Computed values

Compound	Symmetry	Method	Result
ScCoIrB2	I-4m2	r2SCAN meta-GGA	B quadrupolar asymmetry parameter η_Q 0.63
Y3Al2Si2	Immm	r2SCAN meta-GGA	Al quadrupolar asymmetry parameter η_Q 0.47; Si quadrupolar asymmetry parameter η_Q 0.42
Ti2PdPt	Cmmm	r2SCAN meta-GGA	Pd quadrupolar asymmetry parameter η_Q 0.21
Ba2Au6GaGe	Immm	r2SCAN meta-GGA	Ge quadrupolar asymmetry parameter η_Q 0.34
FeNiIr2	I4/mmm	r2SCAN meta-GGA	Ni quadrupolar asymmetry parameter η_Q 0.18
Au6Ge2Bi	C2/m	r2SCAN meta-GGA	Bi quadrupolar asymmetry parameter η_Q 0.09
Y2Pd3AuSi4	P-4m2	r2SCAN meta-GGA	Y quadrupolar asymmetry parameter η_Q 0.15; EFG V_zz (Au) -1.22 ×10²¹ V/m²; Au quadrupolar asymmetry parameter η_Q 0.00; magnitude of C_Q(Au) 16.1 MHz; max. NQR freq. (Au) 8.04 MHz
KLi2Au2As2	R-3m	r2SCAN meta-GGA	Au quadrupolar asymmetry parameter η_Q 0.00; magnitude of C_Q(Au) 331 MHz; max. NQR freq. (Au) 165 MHz
Ba2AuGeSi2	Fmmm	r2SCAN meta-GGA	Si quadrupolar asymmetry parameter η_Q 0.28
TlCeHgTe3	Cmcm	r2SCAN+rVV10	Tl quadrupolar asymmetry parameter η_Q 0.33; EFG V_zz (Hg) -11.5 ×10²¹ V/m²; Hg quadrupolar asymmetry parameter η_Q 0.48; magnitude of C_Q(Hg) 108 MHz; max. NQR freq. (Hg) 56.0 MHz
Rb4KHg3F12	Im-3m	r2SCAN meta-GGA	Hg quadrupolar asymmetry parameter η_Q 0.00; magnitude of C_Q(Hg) 124 MHz; max. NQR freq. (Hg) 62.2 MHz
VIr2Pd	Ama2	r2SCAN meta-GGA	Pd quadrupolar asymmetry parameter η_Q 0.24